Cr2WMoN4 (space group P3m1), -2% biaxial strain in the (0001) plane by PBE -> density of states within about 0.2 eV of the Fermi energy 0.536 states/eV per atom, strain energy 17.33 meV per atom, average in-plane stress (tensile positive) -15.44 GPa